Computed values

| Compound | Space group | System | Functional | Mean interatomic distance between copper and its 4 nearest neighbouring atoms [Å] | Mean interatomic distance between silver and its 4 nearest neighbouring atoms [Å] |
|---|---|---|---|---|---|
| CuAgAs2S2 | P21/c | 2 + 2 superlattice | r2SCAN | 2.327 | 2.537 |